First-principles data

compound; case; functional; remark; decadic logarithm of the reaction probability per incident molecule at 400 °C
clean (0001) facet of Ru; "reaction TiBr4 → TiBr3* + Br* at a full inhibitor layer of aniline (bound by aniline → C6H6N* + ½ H2; 1.9 per nm²), less one molecule per cell,, 1.57 nm² cell, gas at 10 Pa"; transition-state theory on rev-vdW-DF2//r²SCAN+rVV10; "not checked against measurements; from a constrained structure, not a true saddle; with estimated vibrations"; 0.0